{"compound": "Ti₃MoSi₃Ge", "space_group": "#6", "method": "r²SCAN", "remark": "doubtful: it includes the strain energy of another functional's geometry", "formation enthalpy [eV/atom]": -0.39}
{"compound": "Ti₄Si₃Ge", "space_group": "#10", "method": "rSCAN", "remark": "doubtful: it includes the strain energy of another functional's geometry", "formation enthalpy [eV/atom]": -0.51}
{"compound": "NbO₂ (niobium oxide)", "space_group": "#141", "method": "SCAN", "remark": "doubtful: it includes the strain energy of another functional's geometry", "formation enthalpy [eV/atom]": -2.62, "experiment": "Nb2O4 (I41/a): formation enthalpy = -387.8 kcal/mol (298 K)"}
{"compound": "Sr₂MgWO₆ (strontium magnesium tungsten oxide)", "space_group": "#124", "method": "PBE", "formation enthalpy [eV/atom]": -2.69}
{"compound": "PbSnHfRuO₆", "space_group": "#216", "method": "PBEsol", "formation enthalpy [eV/atom]": -1.80}
{"compound": "AuCuIn₄ intermetallic", "space_group": "#97", "method": "r²SCAN", "remark": "doubtful: it includes the strain energy of another functional's geometry", "formation enthalpy [eV/atom]": -0.09}
{"compound": "KLaZr₂O₆ (potassium lanthanum zirconium oxide)", "space_group": "#44", "method": "SevenNet-l3i5 (machine-learned potential)", "formation enthalpy [eV/atom]": -3.14}
{"compound": "SeS", "space_group": "#5", "system": "ordered C2 structure with 33% unlike-atom pairs", "method": "PBEsol+D3", "formation enthalpy [eV/atom]": -0.05}
{"compound": "CoIrRu₂CuAl₅", "space_group": "#6", "method": "PBE", "remark": "doubtful: it includes the strain energy of another functional's geometry", "formation enthalpy [eV/atom]": -0.63}
{"compound": "TiGe2TaO6", "space_group": "Fm-3m", "method": "SevenNet-l3i5 (machine-learned potential)", "formation enthalpy [eV/atom]": -1.95}
{"compound": "ScTaO₄ (scandium tantalum oxide)", "space_group": "#115", "method": "RPBE", "remark": "doubtful: it includes the strain energy of another functional's geometry", "formation enthalpy [eV/atom]": -3.02}
{"compound": "Ti₂Al₃C₄ (titanium aluminum carbide)", "space_group": "#194", "method": "PET-OMAD-S (machine-learned potential)", "formation enthalpy [eV/atom]": -0.44}
{"compound": "Ga₄AlSb₅ (gallium aluminum antimonide)", "space_group": "#119", "method": "PBEsol", "remark": "doubtful: it includes the strain energy of another functional's geometry", "formation enthalpy [eV/atom]": -0.11}
{"compound": "FeSb (iron antimonide)", "space_group": "#194", "system": "moments aligned ferromagnetically", "method": "PBEsol", "formation enthalpy [eV/atom]": -0.01, "experiment": "FeSb (P63/mmc): formation enthalpy = -10 kJ/mol"}
{"compound": "Co₆AgNi intermetallic", "space_group": "#187", "method": "PBEsol", "formation enthalpy [eV/atom]": 0.18}
{"compound": "ε-HfH₂", "space_group": "#139", "method": "PBEsol", "formation enthalpy [eV/atom]": -0.58, "experiment": "formation enthalpy = -133 kJ/mol (298 K)"}
{"compound": "MgMnPtO₄ (magnesium manganese platinum oxide)", "space_group": "#74", "method": "PBE+U", "formation enthalpy [eV/atom]": -1.94}
{"compound": "Zr₆NiTe₂ (zirconium nickel telluride)", "space_group": "#189", "method": "LDA", "formation enthalpy [eV/atom]": -0.66}
{"compound": "Pb₂HfRuO₆ (lead hafnium ruthenium oxide)", "space_group": "#225", "method": "PBEsol", "formation enthalpy [eV/atom]": -1.85}
{"compound": "SrCaTi₂O₆ (strontium calcium titanium oxide)", "space_group": "#123", "method": "revPBE", "remark": "doubtful: it includes the strain energy of another functional's geometry", "formation enthalpy [eV/atom]": -3.17}
{"compound": "MnSi₂ (manganese silicide)", "space_group": "#225", "method": "r²SCAN", "formation enthalpy [eV/atom]": -0.02}
{"compound": "Cu2ZnPbO4", "space_group": "P-3m1", "method": "SevenNet-l3i5 (machine-learned potential)", "formation enthalpy [eV/atom]": -0.69}
{"compound": "WMoSe₂S₂", "space_group": "#187", "method": "PBE+D3(BJ)", "formation enthalpy [eV/atom]": -0.78}
{"compound": "PbZnSeTe", "space_group": "#160", "method": "PET-MAD-S 1.6 (machine-learned potential)", "formation enthalpy [eV/atom]": -0.51}
{"compound": "K₂AgCl₃ (potassium silver chloride)", "space_group": "#164", "method": "LDA", "formation enthalpy [eV/atom]": -1.58}
{"compound": "tetragonal FeTe", "method": "rev-vdW-DF2", "formation enthalpy [eV/atom]": -0.04}
{"compound": "CdGeNAs", "space_group": "#156", "method": "LDA", "remark": "doubtful: it includes the strain energy of another functional's geometry", "formation enthalpy [eV/atom]": 0.09}
{"compound": "GaAl₃O₆ (gallium aluminum oxide)", "space_group": "#148", "method": "MACE-MPA-0+D3(BJ) (machine-learned potential)", "formation enthalpy [eV/atom]": -2.89}
{"compound": "Pb3Si5", "space_group": "R3m", "method": "PBEsol", "remark": "doubtful: it includes the strain energy of another functional's geometry", "formation enthalpy [eV/atom]": 0.38}
{"compound": "In₈As₅Sb₃", "space_group": "#25", "system": "ordered Pmm2 structure with 38% unlike-atom pairs", "method": "PET-OMat-S (machine-learned potential)", "formation enthalpy [eV/atom]": -0.17}
{"compound": "Hf₂ZrVSi₄ (hafnium zirconium vanadium silicide)", "space_group": "#25", "method": "PBEsol", "formation enthalpy [eV/atom]": -0.49}
{"compound": "In₂GaSe₃ (indium gallium selenide)", "space_group": "#164", "method": "PET-OMAD-S (machine-learned potential)", "formation enthalpy [eV/atom]": -0.42}